Simulation summary

The (001) surface of KSi8As3 [P21/m] was studied in r2SCAN, where its r2SCAN molecular adsorption energy of H2O equals -0.81 eV.
The (001) surface of GeSb7 [Pm] was studied in r2SCAN, where its r2SCAN molecular adsorption energy of H2O equals -0.21 eV.